Calculations on a freestanding (100)-oriented HfO2 thin film 8 cation layers thick, cut from the ferroelectric orthorhombic Pca2_1 phase (polar along c, each face carrying 2 H2O per 25 Å² surface cell) with r2SCAN+rVV10 (remark: not checked against measurements; sensitive to the arrangement of H; the k-mesh can miss a band edge) yield an average ionization potential of the two surfaces of 6.31 eV, a depth of the conduction band minimum below the vacuum level, averaged over both faces of 1.27 eV and a computed E_gap (counting any surface states) of 5.0 eV.
With r2SCAN+rVV10, we obtain for a free-standing (010) film of 2 cation layers cut from polar orthorhombic (Pca21) Hf0.5Zr0.5O2 (polar axis c, Hf and Zr in alternate planes, with 2 × (O replaced by 2 F) on each face per 27 Å² cell) (remark: not checked against measurements; it may have no barrier to the lower form; only metastable; the k-mesh can miss a band edge) an average ionization potential of the two surfaces of 10.39 eV, a depth of the conduction band minimum below the vacuum level, averaged over both faces of 4.73 eV and a computed E_gap (counting any surface states) of 5.7 eV.
Calculations on a free-standing ZrO2 slab (parent phase: tetragonal P42/nmc, orientation: (100), cation layers: 8) (each surface loses 1 O per 37 Å² cell and gains 2 Cl per O lost, hkl referred to a 3.6 × 3.6 × 5.2 Å cell) with r2SCAN+rVV10 (remark: not checked against measurements; the k-mesh can miss a band edge) yield an average ionization potential of the two surfaces of 8.25 eV, a depth of the conduction band minimum below the vacuum level, averaged over both faces of 4.35 eV and a computed E_gap (counting any surface states) of 3.9 eV.